First-principles data

formula & symmetry & theory & crystallographic density D$_{x}$ [g/cm3] & mean nearest-neighbor separation [Å] & lattice parameter a [Å] & c lattice constant [Å] & mean bond length at the Hf site for 6-fold coordination [Å] \\
\hline
Hf$_{2}$NiFeO$_{6}$ & R3, No. 146 & GGA-PBEsol & 8.418 & 2.034 & 5.303 & 13.79 & 2.085 \\